{"formula": "SiC", "sg": "P63mc", "case": "W on Si's site at the threading edge (a-type) dislocation, 4H polytype, Burgers vector 1/3⟨11-20⟩, line along [0001], glide plane (1-100), lowest core structure found, one defect per 10.1 Å of line", "xc": "r2SCAN meta-GGA", "shortest interatomic distance from W in the bulk crystal (charge state +1) [angstrom]": 1.98, "q_Löwdin(W), bulk, defect charge +1 [e]": 1.18, "Hirshfeld μ(W), bulk site, charge state +1 [μ_B]": 0.67}